Within r²SCAN, Ti₃YN₅ (No. 2) is found to have an energy of formation of -1.63 eV per atom.
Al₂Ba₂Se₅ (No. 15) was studied in r²SCAN, where its volume equals 31.0 Å³ per atom.
Within r²SCAN, Cr₃TiEuAs₅ (No. 186) (remark: the magnetic order is undecided) is found to have a largest atomic moment of 6.68 μB, a magnetisation of 0.59 T, a size of the spin polarisation at Fermi level of 16 % and a lead of parallel spins over the best other order of -57 meV per magnetic atom.
Within PBEsol, Zr2TiMo4CrN3 (P4/mmm) is found to have a net moment of 0.00 μB per atom.
Within r²SCAN+rVV10, SnAsS (No. 164) is found to have a net moment of 0.00 μB per atom.
Mn₂CaGeN₄ (No. 14) was studied in r²SCAN, where its density equals 5.11 g/cm³, its energy above competing phases equals 170 meV/atom and its cohesive energy equals 4.47 eV/atom.
Within r²SCAN, a (2-1-16)-oriented surface of VCr₂MnTe₆ (No. 148) is found to have a surface energy of 0.43 J/m².
GeRu2O7 (Pnna) was studied in r²SCAN+rVV10, where its largest atomic moment equals 0.99 μB, its magnetisation equals 0.00 T and its lead of parallel spins over the best other order equals -125 meV per magnetic atom.